Calculated properties

1. In(101) on Ga2O3(11−20) (corundum structure): r2SCAN+rVV10 (remark: this method failed a lab check: a work of adhesion's change between two substrates) work of separation 0.62 J/m², work of adhesion (at most twice the metal's surface energy) 0.62 J/m², contact angle 79 degrees
2. film of monoclinic Hf₂Te(100) on cubic Y₂Ti₂O₇(110): r2SCAN+rVV10 shortest distance across 2.20 Å, interface dipole 1.08 eV
3. a-SiO₂/largely crystalline HfO₂ stack with a dipole layer of 75% Pr/25% Sc oxide: r2SCAN meta-GGA (remark: a learned potential made the glass) threshold shift -0.651 V, added thickness 2.614 Å, energy per cation from its crystalline oxide -0.322 eV
4. Pd2Si on GaN(0001): r2SCAN with HSE06 band edges (remark: this method failed its lab check) electron barrier 1.47 eV, hole barrier 1.68 eV
5. Ge₀.₆Al₀.₄O₁.₃₁N₀.₃₃ on a 4H-SiC substrate: r2SCAN meta-GGA (remark: a learned potential made the glass) insulator density 3.591 g/cm³, insulator's optical permittivity 2.921
6. GaP(001) contacted by NbGa₃: r2SCAN meta-GGA interface energy 0.89 J/m²
7. Fm-3m Al(111) on P63/mmc ZrNi3(10-11): r2SCAN+rVV10 work of separation 4.65 J/m², shortest distance across 2.32 Å, contact potential -0.52 eV
8. B_Si at the TiSi(001)/Si(111) interface, 1.95×10¹⁴ per cm²: r2SCAN meta-GGA (remark: another sort of site lies lower; the contact is strongly strained; a lone dopant may differ; an idealized interface; this method failed its lab check) energy relative to the main interface site (as an interstitial, in the interior of TiSi) 0.30 eV, energy relative to the main interface site (in place of Si, in the interior of TiSi) 0.73 eV
9. trigonal SrSb₂O₆(112̄0)/orthorhombic GeS(100) heterointerface: r2SCAN+rVV10 with HSE06 band edges valence offset (film less substrate) -3.45 eV, conduction offset (film less substrate) -0.28 eV
10. film of orthorhombic CuTe(001) on cubic CdSe(110): r2SCAN+rVV10 shortest distance across 3.51 Å, interface dipole -0.25 eV
11. film of cubic YPt₃(111) on delafossite PtCoO₂(0001): r2SCAN+rVV10 work of separation 5.08 J/m², shortest distance across 2.78 Å, contact potential -0.97 eV
12. Fe(110) on Ta2O5(110) (B-type pentoxide structure): r2SCAN+rVV10 (remark: this method failed a lab check: a work of adhesion's change between two substrates) work of separation 1.56 J/m², work of adhesion (at most twice the metal's surface energy) 1.56 J/m², contact angle 117 degrees
13. In₂O₃ on a GaN substrate: dielectric-dependent PBE0 (remark: a learned potential made the glass) calculated insulator gap 2.353 eV
14. I-42m Cu2HgGeS4(001) on I41/a CaZnF4(001): r2SCAN+rVV10 work of separation 0.57 J/m², shortest distance across 2.31 Å, interface dipole 0.13 eV
15. film of tetragonal InGaAs₂(112) [zincblende (110)] on tetragonal InGaP₂(112) [zincblende (110)], lattice match 2: r2SCAN+rVV10 work of separation 1.68 J/m², shortest distance across 2.38 Å, interface dipole -0.10 eV
16. CdS(0001̄) contacted by NiSi₂: r2SCAN meta-GGA interface energy 0.79 J/m²